Within BEEF-vdW, TaS2 in No. 160 (pressure: 6 GPa) is found to have an elastic constant C13 of 27.42 GPa, an elastic constant C33 of 110.7 GPa, an elastic constant C44 of 23.55 GPa and a Poisson's ratio (Hill average) of 0.274.
W3S5Se in No. 156 was studied in GFN1-xTB (tight binding) (remark: doubtful: it relaxed to a cell whose proportions differ from the given one's by over 8%), where its elastic constant C13 equals 15.07 GPa, its elastic constant C33 equals 76.68 GPa, its elastic constant C44 equals 15.82 GPa and its Poisson's ratio (Hill average) equals 0.233.
Ni5Fe2Nb in No. 139 (keeping the CrFe2Ni5 lattice) was studied in PBEsol, where its elastic constant C13 equals 237.9 GPa, its elastic constant C33 equals 392.2 GPa, its elastic constant C44 equals 168.1 GPa, its largest spin moment on one atom equals 2.164 μB, its Poisson's ratio (Hill average) equals 0.325 and its longitudinal speed of sound in a polycrystal equals 6.675 km/s.
Within PBEsol, Fe4LaCaGe4 in No. 123 is found to have an elastic constant C13 of 91.55 GPa, an elastic constant C33 of 136.2 GPa, an elastic constant C44 of 64.36 GPa, a largest spin moment on one atom of 0.512 μB, a Poisson's ratio (Hill average) of 0.301 and a longitudinal speed of sound in a polycrystal of 5.096 km/s.
ZnCo2W in No. 123 was studied in PBEsol, where its elastic constant C13 equals 184.2 GPa, its elastic constant C33 equals 290.2 GPa, its elastic constant C44 equals 158.3 GPa, its Poisson's ratio (Hill average) equals 0.293, its longitudinal speed of sound in a polycrystal equals 5.497 km/s and its transverse speed of sound in a polycrystal equals 2.972 km/s.
CdIn6Eu2 in No. 164 was studied in PBEsol, where its elastic constant C13 equals 38.08 GPa, its elastic constant C33 equals 68.00 GPa, its elastic constant C44 equals 16.19 GPa, its largest spin moment on one atom equals 6.885 μB, its Poisson's ratio (Hill average) equals 0.348 and its longitudinal speed of sound in a polycrystal equals 2.984 km/s.
Al2Se3 in I41md was studied in r2SCAN, where its elastic constant C13 equals 11.31 GPa, its elastic constant C33 equals 47.12 GPa, its elastic constant C44 equals 20.28 GPa, its Poisson's ratio (Hill average) equals 0.240, its longitudinal speed of sound in a polycrystal equals 3.899 km/s and its transverse speed of sound in a polycrystal equals 2.280 km/s.
AlGaInScSe6 in No. 146 was studied in r2SCAN, where its elastic constant C13 equals 22.73 GPa, its elastic constant C33 equals 82.42 GPa, its elastic constant C44 equals 10.98 GPa, its Poisson's ratio (Hill average) equals 0.332, its longitudinal speed of sound in a polycrystal equals 3.715 km/s and its transverse speed of sound in a polycrystal equals 1.863 km/s.
Pt9CoW2 in No. 123 was studied in r2SCAN, where its elastic constant C13 equals 223.1 GPa, its elastic constant C33 equals 374.0 GPa, its elastic constant C44 equals 135.7 GPa, its largest spin moment on one atom equals 2.122 μB, its Poisson's ratio (Hill average) equals 0.328 and its longitudinal speed of sound in a polycrystal equals 4.556 km/s.
AlCu2Au in No. 123 was studied in PBEsol, where its elastic constant C13 equals 134.3 GPa, its elastic constant C33 equals 190.8 GPa, its elastic constant C44 equals 74.25 GPa, its Poisson's ratio (Hill average) equals 0.356, its longitudinal speed of sound in a polycrystal equals 4.538 km/s and its transverse speed of sound in a polycrystal equals 2.146 km/s.
Fe2NiPd in P4/mmm was studied in PBEsol, where its elastic constant C13 equals 151.4 GPa, its elastic constant C33 equals 318.3 GPa, its elastic constant C44 equals 124.1 GPa, its largest spin moment on one atom equals 2.745 μB, its Poisson's ratio (Hill average) equals 0.296 and its longitudinal speed of sound in a polycrystal equals 5.883 km/s.
ZrNbCoSi2 in I-4m2 was studied in PBEsol, where its elastic constant C13 equals 126.1 GPa, its elastic constant C33 equals 279.9 GPa, its elastic constant C44 equals 44.35 GPa, its largest spin moment on one atom equals 1.031 μB, its Poisson's ratio (Hill average) equals 0.355 and its longitudinal speed of sound in a polycrystal equals 6.127 km/s.
WS2 in R-3m was studied in r²SCAN+D3(BJ), where its elastic constant C13 equals 15.64 GPa, its elastic constant C33 equals 64.36 GPa, its elastic constant C44 equals 17.63 GPa and its Poisson's ratio (Hill average) equals 0.177.
Pd2CuSn in P4/mmm was studied in HSE06, where its elastic constant C13 equals 130.6 GPa, its elastic constant C33 equals 195.2 GPa, its elastic constant C44 equals 62.20 GPa, its Poisson's ratio (Hill average) equals 0.351, its longitudinal speed of sound in a polycrystal equals 4.476 km/s and its transverse speed of sound in a polycrystal equals 2.147 km/s.
Within LDA, LiSrSb in No. 194 is found to have an elastic constant C13 of 23.34 GPa, an elastic constant C33 of 52.82 GPa, an elastic constant C44 of 34.61 GPa, a Poisson's ratio (Hill average) of 0.183, a longitudinal speed of sound in a polycrystal of 4.227 km/s and a transverse speed of sound in a polycrystal of 2.633 km/s.
Within HSE06, AlB2-type WB2 in P6/mmm is found to have an elastic constant C13 of 272.0 GPa, an elastic constant C33 of 417.8 GPa, an elastic constant C44 of 154.7 GPa, a Poisson's ratio (Hill average) of 0.285, a longitudinal speed of sound in a polycrystal of 6.649 km/s and a transverse speed of sound in a polycrystal of 3.647 km/s.
Sr2BiI in R-3m was studied in rev-vdW-DF2, where its elastic constant C13 equals 14.71 GPa, its elastic constant C33 equals 29.43 GPa, its elastic constant C44 equals 15.01 GPa, its Poisson's ratio (Hill average) equals 0.249, its longitudinal speed of sound in a polycrystal equals 2.798 km/s and its transverse speed of sound in a polycrystal equals 1.617 km/s.
Within PBEsol, AuCu3S2 in No. 155 is found to have an elastic constant C13 of 37.54 GPa, an elastic constant C33 of 90.51 GPa, an elastic constant C44 of 1.05 GPa and a Poisson's ratio (Hill average) of 0.443.
GaCdPSe in No. 160 was studied in r2SCAN, where its elastic constant C13 equals 40.06 GPa, its elastic constant C33 equals 145.0 GPa, its elastic constant C44 equals 26.73 GPa, its Poisson's ratio (Hill average) equals 0.293, its longitudinal speed of sound in a polycrystal equals 4.637 km/s and its transverse speed of sound in a polycrystal equals 2.508 km/s.
Within r2SCAN, Pd2PtSc in No. 123 is found to have an elastic constant C13 of 142.8 GPa, an elastic constant C33 of 243.1 GPa, an elastic constant C44 of 99.78 GPa, a Poisson's ratio (Hill average) of 0.316, a longitudinal speed of sound in a polycrystal of 4.815 km/s and a transverse speed of sound in a polycrystal of 2.499 km/s.
Within r2SCAN, ordered LiMg0.5Cd0.5Sb in No. 115 (keeping the Li2MgCdBi2 lattice) is found to have an elastic constant C13 of 15.60 GPa, an elastic constant C33 of 57.96 GPa, an elastic constant C44 of 27.24 GPa, a Poisson's ratio (Hill average) of 0.175, a longitudinal speed of sound in a polycrystal of 3.902 km/s and a transverse speed of sound in a polycrystal of 2.448 km/s.
Within PBEsol, AgCo2Mg6 in No. 164 is found to have an elastic constant C13 of 29.98 GPa, an elastic constant C33 of 127.4 GPa, an elastic constant C44 of 24.56 GPa, a largest spin moment on one atom of 0.476 μB, a Poisson's ratio (Hill average) of 0.311 and a longitudinal speed of sound in a polycrystal of 4.996 km/s.
BaPb3O4 in P-62c was studied in r2SCAN, where its elastic constant C13 equals 16.22 GPa, its elastic constant C33 equals 106.2 GPa, its elastic constant C44 equals 25.76 GPa, its Poisson's ratio (Hill average) equals 0.268, its longitudinal speed of sound in a polycrystal equals 2.650 km/s and its transverse speed of sound in a polycrystal equals 1.491 km/s.
Within PBEsol, PbLi2GeSe4 in No. 121 is found to have an elastic constant C13 of 30.08 GPa, an elastic constant C33 of 46.96 GPa, an elastic constant C44 of 18.23 GPa, a Poisson's ratio (Hill average) of 0.311, a longitudinal speed of sound in a polycrystal of 3.391 km/s and a transverse speed of sound in a polycrystal of 1.777 km/s.
Within r2SCAN, Na2GeMoN4 in No. 82 is found to have an elastic constant C13 of 65.24 GPa, an elastic constant C33 of 101.3 GPa, an elastic constant C44 of 55.84 GPa, a Poisson's ratio (Hill average) of 0.276, a longitudinal speed of sound in a polycrystal of 5.888 km/s and a transverse speed of sound in a polycrystal of 3.274 km/s.
Within rev-vdW-DF2, Sr2TeBr2 in No. 166 is found to have an elastic constant C13 of 10.78 GPa, an elastic constant C33 of 19.66 GPa, an elastic constant C44 of 7.94 GPa and a Poisson's ratio (Hill average) of 0.270.
Ba2PdSe in R-3m was studied in LDA, where its elastic constant C13 equals 33.69 GPa, its elastic constant C33 equals 58.94 GPa, its elastic constant C44 equals 26.58 GPa, its Poisson's ratio (Hill average) equals 0.316, its longitudinal speed of sound in a polycrystal equals 3.316 km/s and its transverse speed of sound in a polycrystal equals 1.719 km/s.
Within r2SCAN, ordered ZnSn0.5Si0.5P2 in No. 82 is found to have an elastic constant C13 of 60.62 GPa, an elastic constant C33 of 128.1 GPa, an elastic constant C44 of 65.17 GPa, a Poisson's ratio (Hill average) of 0.247, a longitudinal speed of sound in a polycrystal of 6.088 km/s and a transverse speed of sound in a polycrystal of 3.528 km/s.
Ga4Ru3Mn in No. 123 was studied in PBEsol, where its elastic constant C13 equals 159.9 GPa, its elastic constant C33 equals 276.6 GPa, its elastic constant C44 equals 105.1 GPa, its largest spin moment on one atom equals 2.506 μB, its Poisson's ratio (Hill average) equals 0.305 and its longitudinal speed of sound in a polycrystal equals 5.526 km/s.
Within rev-vdW-DF2, Ca2Al2Se5 in P-3m1 is found to have an elastic constant C13 of 17.71 GPa, an elastic constant C33 of 50.56 GPa, an elastic constant C44 of 13.63 GPa and a Poisson's ratio (Hill average) of 0.280.
Sb2S2Se in No. 160 was studied in rev-vdW-DF2, where its elastic constant C13 equals 21.75 GPa, its elastic constant C33 equals 41.03 GPa, its elastic constant C44 equals 23.07 GPa and its Poisson's ratio (Hill average) equals 0.239.
Ca2MgO3 in P-3m1 was studied in PBEsol, where its elastic constant C13 equals 67.67 GPa, its elastic constant C33 equals 252.7 GPa, its elastic constant C44 equals 86.20 GPa, its Poisson's ratio (Hill average) equals 0.235, its longitudinal speed of sound in a polycrystal equals 8.209 km/s and its transverse speed of sound in a polycrystal equals 4.830 km/s.